Task: estimate the r2SCAN molecular dynamics result for the recoil ejection of HfF from the surface of fluorinated monoclinic HfO2(-111), with 18.3 F per nm², then modified (O replaced by 2 F: 2.3 per nm²) (kick along the outward normal to the group HfF as a whole, which has 4 Hf-F and 1 Hf-O bonds to the surface and whose Hf lies 2.01 Å below the highest atom, 1.31 nm² cell at 0 K, one trajectory after a recoil of 11.92 eV, the departing fragment being the kicked atoms with any ligands that hung on them, less any that have broken away).
Answer: restoring force on the departing fragment at 15.87 fs 6.55 eV/Å, restoring force on the departing fragment at 35.54 fs 7.78 eV/Å, restoring force on the departing fragment at 59.54 fs 4.21 eV/Å, restoring force on the departing fragment at 92.54 fs 0.42 eV/Å, restoring force on the departing fragment at 131.54 fs 0.00 eV/Å and restoring force on the departing fragment at 170.54 fs 1.24 eV/Å